As2CaY2 (#127) / PET-OMAD-S (machine-learned potential) / formation energy: -1.21 eV per atom
Pt2Ta5Ti (#115) / rMS-RPBEl / density of states within about 0.4 eV of the Fermi level: 0.805 states/eV per atom
LaMgSn (#194), As_Sn defect, on 1 of 12 sublattice sites / SG4 (remark: doubtful: it includes the strain energy of another functional's geometry) / substitution energy: -0.34 eV
Au2Sn3 (#194), (0001) facet, t_film = 19.7 Å / HSE06 (remark: doubtful) / density of states within about 0.2 eV of the Fermi level: 0.345 states/eV per atom
Ag7Au2Ga2 (#12), (110) facet, t_film = 4.6 Å / LDA (remark: doubtful: it includes the strain energy of another functional's geometry) / surface energy: 1.30 J/m²
Zr3Ti3CoSe2 (P31m), neutral Co-on-Zr antisite, 27-atom cell / r2SCAN / mean outward shift of the defect site's first shell of neighbours: -0.025 Å / largest shift of a host atom: 0.372 Å
Au2Cu8Ge, slab cut parallel to the (100) plane, film thickness ~13 Å, plane indexed on the ordered lattice / HSE06 / calculated band gap: 0.00 eV
Ru3V2Zr (#123), (110) facet, t_film = 8.4 Å / mBEEF (remark: doubtful: it includes the strain energy of another functional's geometry) / surface energy: 2.50 J/m²
Mg4PdZn2, slab cut parallel to the (0001) plane, slab thickness of about 7 Å, indexed in the ordered cell, Mg atoms nearest the surface replaced with In / BEEF-vdW (remark: doubtful) / work function: 4.45 eV
Fe2MnNi3 (#123) / MEAM (force field) / volume: 11.6 Å³ per atom
BaIrOS (#11) / r2SCAN / mean distance from O to its 2 nearest neighbours: 2.042 Å / mean distance from S to its 2 nearest neighbours: 2.323 Å
Ba2PdPt (#11), (010) facet, t_film = 9.2 Å / LDA / work function: 3.04 eV
KSe (#189), V_K^0 defect (site 1 of 2), 36-site supercell, μ_K at the K-rich limit / PET-OMat-S+D3(BJ) (machine-learned potential) / formation energy: 2.70 eV
As6Ga3In4P (#1), V_Ga^0 defect (site 3 of 3), 28-atom cell, μ_i = μ_i(pure element) / WC (remark: doubtful: it includes the strain energy of another functional's geometry) / formation energy: 3.17 eV
In2MgPo4 (#121) / HSE06 / calculated band gap: 0.53 eV
GeSi2 (#10), V_Si^0 defect (next to 2 Ge and 2 Si), 48-atom simulation cell / r2SCAN+rVV10 (remark: doubtful: the moment doesn't fit the electron count, so bands are partly filled on this k-mesh) / net spin moment of the cell: 0.667 μB / largest spin moment on one atom: 0.223 μB
NaO2Tl (#141), (101) facet, t_film = 8.5 Å / r2SCAN+D3(BJ) / surface energy: 0.80 J/m²
Au3In2Sb (C2/m), neutral Sb vacancy, 36-atom cell / PBEsol (remark: doubtful) / density of states within about 0.4 eV of the Fermi level: 0.362 states/eV per atom
Al (#139), substitutional vanadium, on 1 of 36 sublattice sites / PBEsol / density of states within about 0.4 eV of the Fermi level: 0.433 states/eV per atom
AgAlZr (#187), (11-20) facet, t_film = 11.2 Å / r2SCAN+rVV10+SOC (remark: doubtful: it includes the strain energy of another functional's geometry) / surface energy: 1.92 J/m²
F2NiS6 (#2) / LDA / calculated band gap: 0.16 eV
GaRh3 (#59) / PBEsol (remark: without LO-TO splitting) / highest zone-center phonon frequency: 247 cm⁻¹
C3GeSi3Sn (#156), P_Si defect (site 2 of 6), 16.7% P substitution / SCAN+rVV10 / density of states within about 0.4 eV of the Fermi level: 0.137 states/eV per atom
Bi2MgSr2 (#36) / PET-MAD-S 1.6 (machine-learned potential) / volume: 36.2 Å³ per atom
zinc-blende HgSe (F-43m), Be substituting for Hg, 1 in 16 / SevenNet-l3i5 (machine-learned potential) / substitution energy: -0.79 eV
AlSbTeZn (#8) / PET-OMat-S+D3(BJ) (machine-learned potential) / shear modulus (Hill average): 25.79 GPa / Young's modulus (Hill average): 66.04 GPa / Poisson's ratio (Hill average): 0.281 / longitudinal speed of sound in a polycrystal: 4.132 km/s / transverse speed of sound in a polycrystal: 2.282 km/s / elastic Debye temperature: 247.4 K
S3SeSnZr (#31) / r2SCAN+D3(BJ)-ATM / volume: 24.3 Å³ per atom
CaIr2O6 (#162) / PBEsol (remark: doubtful) / elastic constant C44: 41.81 GPa / Poisson's ratio (Hill average): 0.323 / longitudinal speed of sound in a polycrystal: 4.572 km/s / transverse speed of sound in a polycrystal: 2.337 km/s / elastic Debye temperature: 334.3 K
CrN4Ti3 (#47), V_N^0 defect (site 3 of 3), 32-atom simulation cell / r2SCAN (remark: doubtful) / net spin moment of the cell: 8.299 μB
CsMg2Cd2As3 (P-4m2), Ba substituting for Cs, 1 in 4 / PBEsol / calculated widest gap near the Fermi level: 0.511 eV / calculated gap between filled and empty levels: 0.000 eV
Au2Nb (#191), Zr_Au defect, 3.12% Zr substitution / r2SCAN+SOC / density of states within about 0.4 eV of the Fermi level: 0.457 states/eV per atom
Br6IrK2 (#12) / r2SCAN+rVV10 / density of states within about 0.2 eV of the Fermi level: 0.554 states/eV per atom / spin polarisation near the Fermi level: -86.80 % / largest spin moment on one atom: 0.557 μB